Al3CuO6 (space group #33); r2SCAN; G-modulus: 104 GPa; Young's modulus: 268 GPa
HgCs (space group #2); r2SCAN+rVV10; G-modulus: 3 GPa; Young's modulus: 9 GPa
Ir3InTe2S3 (space group #19); r2SCAN+rVV10; G-modulus: 84 GPa; Young's modulus: 213 GPa
Sc2BeS4 (space group #62); r2SCAN; G-modulus: 43 GPa; Young's modulus: 109 GPa
NbTa16Al7O48 (space group #65); r2SCAN; G-modulus: 120 GPa; Young's modulus: 312 GPa
Al2Co3Ti (space group #164); r2SCAN; G-modulus: 108 GPa; Young's modulus: 271 GPa
Zr3Sr2N5 (space group #194); r2SCAN; G-modulus: 104 GPa; Young's modulus: 260 GPa
MoZr19Sb12N3Te (space group #149); r2SCAN; G-modulus: 58 GPa; Young's modulus: 150 GPa